DFT results

When the bound S–vacancy pair, with the vacancy on the Al site, in titanium aluminum nitride TiAlN₂ in No. 141 is calculated with r2SCAN+rVV10 on rescaled r2SCAN geometries (remark: not checked against measurements; the small cell strains the interstitial, raising its energy; the lone vacancy reconstructs, with one Ti atom moved from its own site to a site of Al), the log10 of the vacancy concentration per host atom required to trap 50% of the S at 100 °C is -16.7, the log10 of the vacancy concentration per host atom required to trap 50% of the S at 400 °C is -9.4 and the log10 of the vacancy concentration per host atom required to trap 50% of the S at 800 °C is -5.9.